N2O adsorbed on Ru(0001) precovered with 1.3 PhEt per nm², 1.59 nm² cell, PhEt: ethylbenzene / rev-vdW-DF2 / shortest bond from adsorbate N to surface Ru: 1.99 Å / shortest bond from adsorbate O to surface Ru: 2.09 Å / N-N bond length within the adsorbate: 1.37 Å / N-O bond length within the adsorbate: 1.39 Å